Q: What does r²SCAN give for Al₈NiTa₂Ti in Fmmm (Fmmm order with 80% unlike pairs)?
A: The volume is 15.3 Å³ per atom.